Computed values

When the orthorhombic In5PAs3Sb(010) surface [Imm2, #44] (8.7 Å film) is calculated with HSE06, the valence band maximum below the vacuum level is 5.07 eV.
We ran r2SCAN+rVV10 on an isolated sheet of tetragonal lead zinc oxide PbZnO2 [P4mm, #99] (1 layer) (remark: doubtful) and found that its valence band maximum below the vacuum level is 3.93 eV.
We ran HSE06 on the (100) surface of NaLiZnO2 [C2/m] (5.3 Å film) and found that its valence band maximum below the vacuum level is 4.84 eV.
When the tetragonal K2HgGeSe4(100) surface [I-42m, #121] (4.0 Å film) is calculated with HISS, the valence band maximum below the vacuum level is 6.13 eV.
When the orthorhombic magnesium niobium sulfide MgNb2S4(100) surface [Pnnm, #58] (5.7 Å film) is calculated with PBEsol, the valence band maximum below the vacuum level is 4.21 eV.
When the (010) surface of RbVO3 [Pbcm] (17.0 Å film) is calculated with BLYP, the valence band maximum below the vacuum level is 5.76 eV.
We ran r2SCAN on the (11-20) surface of ZrTa2SiC4 [P3m1] (6.7 Å film) and found that its valence band maximum below the vacuum level is 3.91 eV.
When a sheet of HfZrTi2Se8 is calculated with mTASK, the valence band maximum below the vacuum level is 5.62 eV.
When the monoclinic InAl3P2As2(010) surface [Cm, #8] (8.0 Å film) is calculated with PBEsol, the valence band maximum below the vacuum level is 5.49 eV.
When the cubic francium nickel chloride Fr2NiCl6(110) surface [Fm-3m, #225] (14.5 Å film) is calculated with EV93, the valence band maximum below the vacuum level is 6.36 eV.
We ran HSE06 on the high-pressure UO3(100) surface (7.8 Å film) and found that its valence band maximum below the vacuum level is 8.08 eV.
We ran HSE12s+SOC on the monoclinic GaAlSSe2(010) surface [Cc, #9] (5.7 Å film) and found that its valence band maximum below the vacuum level is 6.58 eV.
When the (110) surface of CsKSiH6 [F-43m] (11.4 Å film) is calculated with MS-B86bl, the valence band maximum below the vacuum level is 4.30 eV.
We ran SG4 on the trigonal francium rubidium bromide FrRb2Br3(10-10) surface [P-3m1, #164] (4.3 Å film) and found that its valence band maximum below the vacuum level is 4.98 eV.
We ran r2SCAN on the orthorhombic magnesium lead tin selenide MgPb2Sn2Se5(100) surface [Imm2, #44] (8.3 Å film) and found that its valence band maximum below the vacuum level is 4.60 eV.
When the tetragonal Cs2VCl4Br2(100) surface [I4/mmm, #139] (11.0 Å film) is calculated with HSE12s, the valence band maximum below the vacuum level is 7.50 eV.
We ran r2SCAN on the monoclinic strontium tin selenide Sr5SnSe6(010) surface [C2/m, #12] (13.1 Å film) and found that its valence band maximum below the vacuum level is 3.63 eV.
When the (101) surface of BaNiAuP [P4/nmm] (3.7 Å film) is calculated with GAM, the valence band maximum below the vacuum level is 4.21 eV.
We ran r2SCAN+rVV10 on a sheet of Mg2Al2S3Te2 [P-3m1] (1 layer) and found that its valence band maximum below the vacuum level is 5.56 eV.
When the β-PbO2(100) surface (12.5 Å film) is calculated with MS2, the valence band maximum below the vacuum level is 7.71 eV.
When a (100)-cut slab of thallium copper selenide TlCu3Se2 (about 14 Å thick) is calculated with PBEsol, the valence band maximum below the vacuum level is 3.93 eV.
When the rhombohedral CdCN2(11-20) surface [R-3m, #166] (8.8 Å film) is calculated with HSE06, the valence band maximum below the vacuum level is 5.61 eV.
We ran PBEsol on the trigonal PbCd2STe2(11-20) surface [P3m1, #156] (11.7 Å film) and found that its valence band maximum below the vacuum level is 5.02 eV.
When a (100)-cut slab of barium cadmium bismuth fluoride BaCdBiF (about 9 Å thick (on the ordered crystal's own axes), with Sb for the outermost Bi) is calculated with AM05, the valence band maximum below the vacuum level is 2.59 eV.